thallium cobalt trichloride (TlCoCl$_3$) in #194 (AFM ↑↓↑↓) was studied in LDA, where its calculated E$_g$ equals 0.0 eV.
Within rev-vdW-DF2, Zr$_4$O$_4$TeS$_3$ in #107 is found to have a mean atomic volume of 17 A^3/atom.
LaOs$_2$ intermetallic in #227 (constrained to the UOs$_2$ lattice) was studied in GGA-PBEsol, where its DOS near E$_F$ (about ±0.2 eV) equals 1.184 states/eV per atom.
Nb$_5$VCoAu intermetallic in #25 was studied in PET-OMat-S (machine-learned potential), where its mean atomic volume equals 17 A^3/atom.
La$_3$Au$_2$ intermetallic in #127 was studied in HISS, where its mean atomic volume equals 30 A^3/atom.
Within MACE-MPA-0 (machine-learned potential), CaMg$_2$Au$_2$ intermetallic in #139 is found to have a bulk modulus of 49 GPa.
Within PET-OMAD-S (machine-learned potential), Sb$_4$Se$_3$ in #166 is found to have a single-crystal elastic constant C44 of 27.06 GPa, a Poisson's ratio (Hill) of 0.309, a longitudinal sound velocity v$_l$ (polycrystalline) of 3.126 km/s, a transverse acoustic velocity v$_T$ in polycrystalline form of 1.643 km/s and a Debye temperature from elastic wave velocities of 181.7 K.
Within AK13, C9H5N in P-1 (at 1 GPa) (remark: doubtful) is found to have a harmonic mean of the directional hole effective masses of 5.342 m₀.
Within rigid-ion Morse (force field), strontium tin oxide (Sr$_4$Sn$_3$O$_{10}$) in #139 (+2.4% (100) biaxial strain, out-of-plane dimension fixed) is found to have an energy difference ΔE with respect to the unstrained lattice of 14.86 meV atom⁻¹ and a ⟨σ$_∥$⟩ (tension positive) of 6.552 GPa.
NiAg5In4 in C2/m was studied in TM, where its DOS near E$_F$ (about ±0.2 eV) equals 0.433 states/eV per atom.
Within r²SCAN, chalcopyrite-type zinc tin antimonide (ε = +2.4% along [110], all other strain components zero) is found to have an average nearest-neighbor distance of 2.706 Å, a d$_{min}$(Zn–first shell) of 2.659 Å and a longest Zn–neighbour distance in the first coordination sphere of 2.680 Å.
NbSnS4 in Pmmn was studied in rev-vdW-DF2, where its DOS near E$_F$ (about ±0.4 eV) equals 0.510 states/eV per atom.